Q: What does PBEsol give for Ga4As3Sb (ε = +1.7%)?
A: The formation energy with respect to the binary compounds is 25.4 meV/atom.